Q: What does r²SCAN+D3(BJ) give for BaIr<sub>2</sub>BAs in I4mm?
A: The near-Fermi-level density of states (DOS, window half-width ≈ 0.2 eV) is 0.264 states/eV per atom.

Task: estimate the HSE06 result for zinc-blende cobalt mononitride (at 3 GPa).
Answer: near-Fermi-level density of states (DOS, window half-width ≈ 0.2 eV) 0.584 states/eV per atom and mean Fermi velocity ⟨v<sub>F</sub>⟩ 5.917 10⁵ m/s

Task: estimate the rev-vdW-DF2 result for Y2PdRh in P4/mmm.
Answer: near-Fermi-level density of states (DOS, window half-width ≈ 0.2 eV) 0.619 states/eV per atom and mean Fermi velocity ⟨v<sub>F</sub>⟩ 5.138 10⁵ m/s

Task: estimate the PBEsol result for VSb2 in I4/mcm (on the lattice of FeSb2).
Answer: near-Fermi-level density of states (DOS, window half-width ≈ 0.2 eV) 0.828 states/eV per atom